First-principles data

We ran HSE06-D3(BJ)//r2SCAN+rVV10 with a ωB97M-V cluster correction on the etch step (*Si)SiH3 + *Ge-H → *Si-*Ge + SiH4(g) (SiH4 leaving, with a neighbour's H; once the site has reacted with 2 H2) on Si0.5Ge0.5(100)-(2×1), with one H on each dimer atom (at the Si that starts bonded to H at 1.48, H at 1.49, H at 1.49 and Si at 2.35 Å, whose 2.35 Å bond breaks, 1.22 nm² cell) (remark: r2SCAN+rVV10 missed its lab check on desorption; may include the relief of strain in an etched pit; one random arrangement of the alloy) and found that its reaction energy (products separated) is 2.17 eV.

When wurtzite-structure AlN with 8.33% of its cation sites occupied by Fe (fully relaxed, single Al44Fe4N48 SQS) is calculated with r2SCAN+rVV10, the mean Bader net atomic charge on aluminum is 2.50 e, the mean Bader net atomic charge on iron is 1.53 e and the mean Bader net atomic charge on nitrogen is -2.42 e.